Computed values

HSE predicts that the (10-10) facet of β-MoSi2 (terminated by 2 Si, with Si beneath, from the bulk band edges) has an ionization energy of 4.45 eV.

r2SCAN+rVV10 gives the (110) facet of tetragonal Zn3BeTe4 [I-42m] (Te-terminated, with 2 Zn beneath, from the bulk band edges) an ionization energy of 5.36 eV.

r²SCAN predicts that the (11-22) facet of hexagonal Sc2(HPO3)3 [P6_3/m] (terminated by H (out of H2O2), with O, O (out of PO), HO (out of HPO), Sc2PO, O, P (out of HPO), P (out of PO), HO2 (out of H2O2) and 2 O beneath, from the bulk band edges) has an ionization energy of 7.35 eV.

HSE predicts that the (101) facet of tetragonal ordered Mg0.5Cd0.5SiP2 [I-4] (terminated by a half layer of Cd, with P beneath, from the bulk band edges) has an ionization energy of 6.01 eV.

HSE gives the (111) facet of orthorhombic Cu2HgSiTe2Se2 [Fmm2] (terminated by a half layer of Hg, with Se beneath, from the bulk band edges) an ionization energy of 5.31 eV.

HSE predicts that the (001) facet of tetragonal PrTeCl [P4/nmm] (terminated by a half layer of Cl, with Pr beneath, from the bulk band edges) (remark: 4f levels left out) has an ionization energy of 6.11 eV.

r²SCAN gives the (11-1) facet of monoclinic AgHfO(PO4) [C2/c] (O-terminated, with Hf beneath, from the bulk band edges) an ionization energy of 6.73 eV.

r²SCAN predicts that the (10-10) facet of trigonal ordered Ba0.5Sr0.5ZnOSe [P3m1] (terminated by a half layer of Zn2O2, with BaSe beneath, from the bulk band edges) has an ionization energy of 4.89 eV.

HSE predicts that the (101) facet of maricite-type AgMgVO4 (terminated by O (out of Ag2VO), with 2 O, Ag2V (out of Ag2VO) and V beneath, from the bulk band edges) has an ionization energy of 8.07 eV.

r²SCAN predicts that the (20-1) facet of monoclinic Ba2Pd(AsO4)2 [C2/m] (Ba-terminated, with O beneath, from the bulk band edges) has an ionization energy of 4.55 eV.

HSE predicts that the (100) surface of ZrPtSn [F-43m] (ending in Pt over ZrSn, from the bulk band edges) has an ionization energy of 5.03 eV.

r²SCAN gives the (010) facet of orthorhombic Pb3ZrTi2O9 [Pmm2] (terminated by a half layer of PbO, with TiO2, PbO and ZrO2 beneath, from the bulk band edges) an ionization energy of 5.32 eV.

HSE predicts that the (20-1) facet of monoclinic Sr2Co(BO3)2 [C2/m] (O-terminated, with B beneath, from the bulk band edges) has an ionization energy of 7.09 eV.

HSE gives the (001) facet of triclinic C26H24MnN6O2S2 [P-1] (terminated by a half layer of Mn, with H, CN, N, C, C2H and HN beneath, from the bulk band edges) an ionization energy of 6.34 eV.

HSE predicts that the (10-10) surface of Sr3Al3NbSi2O14 [P321] (ending in O over Sr, from the bulk band edges) has an ionization energy of 7.88 eV.

HSE predicts that the (01-12) facet of rhombohedral CaZn(CO3)2 [R-3] (terminated by a half layer of O, with C, O, a half layer of O and CaZn beneath, from the bulk band edges) has an ionization energy of 8.40 eV.

HSE gives the (111) facet of orthorhombic SrCuO2 (O-terminated, with Cu beneath, from the bulk band edges) an ionization energy of 4.72 eV.

HSE predicts that the (001) surface of Ba2TeSe5 [Cm] (ending in Se over Ba, from the bulk band edges) has an ionization energy of 4.62 eV.

HSE gives the (110) facet of monoclinic C14H8AgN5 [C2/c] (Ag-terminated, with N, H and N beneath, from the bulk band edges) an ionization energy of 6.02 eV.

r2SCAN+rVV10 gives the (100) facet of orthorhombic Rb2AgCl3 [Pnma] (Rb-terminated, with Cl beneath, from the bulk band edges) an ionization energy of 5.64 eV.

HSE gives the (0001) facet of rhombohedral ScInS2 [R-3m] (terminated by a half layer of In, with S beneath, from the bulk band edges) an ionization energy of 4.26 eV.

HSE gives the (01-12) facet of rhombohedral BiCuF6 [R-3] (F-terminated, with 2 F beneath, from the bulk band edges) an ionization energy of 9.06 eV.

r2SCAN+rVV10 gives the (010) facet of orthorhombic Rb2S5 [P2_12_12_1] (terminated by a half layer of Rb2S2, with S, S, S, RbS, RbS, S, S, S and Rb2S2 beneath, from the bulk band edges) an ionization energy of 4.56 eV.

r²SCAN predicts that the (010) facet of monoclinic La2Zr2O7 [C2/m] (La-terminated, with 2 O beneath, from the bulk band edges) has an ionization energy of 5.44 eV.